| Crystal | Case | Functional | Remark | Hf 4f7/2 binding energy (referenced to the vacuum level of the adsorbate-free surface, calibrated to one measured line) [eV] |
|---|---|---|---|---|
| surface-fluorinated monoclinic HfO2(001) bearing 7.6 bridging fluorine atoms per square nanometer | surface Hf atom (bonded to 4 O and 2 F, and to Cl of the adsorbate; 1.0 Å below the adsorbate-free surface's top heavy atom) beside intact adsorbed ZrCl4, at a coverage of 0.95/nm² | PBEsol ΔSCF on r2SCAN+rVV10 geometries | its lab check passed, but had no case like this; one of several forms of this termination; the surface is metastable, as it has a lower form; its calibration, in a metal, may not carry over; less sure for a transition metal in a compound | 22.20 |